Computed values

Task: estimate the DFT (LDA) result for a neutral missing selenium atom (v_Se) (site 4 of 4) in monoclinic ZrHf3Se8 (P2/m) (24-site supercell, all Δμ = 0 relative to the elemental phases) (remark: doubtful: it includes the strain energy of another functional's geometry).
Answer: formation enthalpy 3.8 eV

Q: What does DFT (r2SCAN) give for the (110) surface of Sc3In2N5 (I4/mmm) (9.2 Å film)?
A: The E_vac − E_VBM is 4.3 eV.

Q: What does DFT (PBE) give for an orthorhombic AlGaInP3(010) slab (Imm2) (film thickness 6.0 Å)?
A: The surface energy γ is 0.8 J/m².

Q: What does DFT (r2SCAN) give for a rutile-type IrO2(110) slab (film thickness 6.4 Å)?
A: The calculated energy gap is 0.0 eV.
As measured, bulk IrO2 (rutile, P42/mnm) has a band gap of 0 eV (metallic, no gap).

Q: What does GW (G₀W₀@PBE) give for orthorhombic ZnMgSSe (I2_12_12_1)?
A: The calculated energy gap is 3.5 eV.

Q: What does DFT (PBE) give for a neutral W vacancy in WS3 (P4/ncc) (32-atom cell, W-rich)?
A: The formation enthalpy is 3.3 eV.

Task: estimate the DFT (PBEsol) result for Hf substituting for Ti in Ti4NbRu5 (P4/m) (1 in 12).
Answer: lattice parameter a 6.877 Å, unit-cell parameter c 3.080 Å, average distance from the dopant site to its 8 nearest neighbors 2.698 Å and volume change per atom 1.144 %

Q: What does GLLB-SC give for monoclinic Bi3SbSe2Te4 (Pm)?
A: The harmonic mean of the directional hole effective masses is 0.096 m_e.

Task: estimate the DFT (r2SCAN) result for an orthorhombic ReMoS2Te2(110) slab (Imm2) (film thickness 15.1 Å).
Answer: density of states N(E) averaged over approximately EF ± 0.2 eV 0.281 states/eV per atom

Q: What does DFT (PBEsol) give for a monoclinic Mo3WTa(010) slab (Cm) (film thickness 4.5 Å)?
A: The mean distance to the closest neighbouring atom is 2.557 Å, the slab thickness between the outermost nuclei is 2.376 Å and the shortest interatomic distance d_min is 2.532 Å.

Q: What does PBE+D3(BJ) give for a sheet of HfSnS2Se2 (P2/m) (2 layers)?
A: The work function is 5.9 eV.

Task: estimate the DFT (PBEsol) result for Zr substituting for Hf in HfCoSi (F-43m) (1 in 8).
Answer: total magnetization of the cell 6.564 μ_B and largest single-site spin moment (m_max) 0.423 μ_B